Computed values

At the SevenNet-l3i5 (machine-learned potential) level, BaMnCu2 (P4/mmm, No. 123) shows a formation energy from the elements of 0.29 eV/atom.
According to rev-vdW-DF2, NbW2MoSe8 (Pmm2, No. 25) has a formation energy from the elements of -0.66 eV/atom.
At the revPBE+D3(BJ) level, Al5N2PAs2 (R3m) (remark: doubtful: it includes the strain energy of another functional's geometry) shows a formation energy from the elements of -0.47 eV/atom.
At the RPBE level, WSiC2 (P-4m2) (remark: doubtful: it includes the strain energy of another functional's geometry) shows a formation energy from the elements of 0.43 eV/atom.
According to r2SCAN, rutile TiO2 (P42/mnm) (remark: doubtful: it includes the strain energy of another functional's geometry) has a formation energy from the elements of -3.33 eV/atom. Experimentally, TiO2 (P42/mnm) has a formation enthalpy of -218 kcal/mol (rutile).
According to PBEsol, HfZrNbN3 (I4mm, No. 107) has a formation energy from the elements of -1.73 eV/atom.
According to PET-OMat-S (machine-learned potential), Fe7Ni (Cmmm, No. 65) has a formation energy from the elements of 0.00 eV/atom.
At the TPSS level, ordered Hf0.5Ti0.5S2 (Pc, No. 7) (remark: doubtful: it includes the strain energy of another functional's geometry) shows a formation energy from the elements of -1.32 eV/atom.
According to PBE+D3(BJ), V2SeTe3 (P-3m1) has a formation energy from the elements of -0.38 eV/atom.
According to PBEsol, PbCaSb4O12 (P-31m, No. 162) has a formation energy from the elements of -1.76 eV/atom.
According to PBE, PdB3P3 (Amm2, No. 38) has a formation energy from the elements of 0.09 eV/atom.
According to RPBE, cubic HfO2 (Fm-3m, No. 225) (remark: doubtful: it includes the strain energy of another functional's geometry) has a formation energy from the elements of -3.27 eV/atom. Measurements on HfO2 (phase not stated) find a formation enthalpy of -1113.7 kJ/mol.
According to PW91, ZrAlFe4 (Pmma, No. 51) (ferromagnetic) (remark: doubtful: it includes the strain energy of another functional's geometry) has a formation energy from the elements of -0.26 eV/atom.
According to PET-OMat-S (machine-learned potential), CoRu (Pm-3m, No. 221) has a formation energy from the elements of 0.33 eV/atom.
According to PBE+U, NiVO3F2 (Cmcm, No. 63) has a formation energy from the elements of -1.99 eV/atom.
According to PBE+D3(BJ), Ti2SSe3 (P3m1) has a formation energy from the elements of -1.20 eV/atom.